First-principles data

baddeleyite-type HfO2, Al_Hf–Ca_Hf
functional: DFT-HSE06
remark: shallow levels aren't counted
lowest stable charge: -3 e

α-quartz SiO2 (P3221), B on Si's site next to C on Si's site
functional: DFT-HSE06
remark: shallow levels aren't counted
lowest stable charge: -1 e

HfZrO4 (Pc), Al on Hf's site next to Al on Hf's site, an ordered alloy
functional: DFT-HSE06
remark: shallow levels aren't counted
lowest stable charge: -2 e

baddeleyite (ZrO2), La_Zr–H_i
functional: DFT-HSE06
remark: shallow levels aren't counted
lowest stable charge: -2 e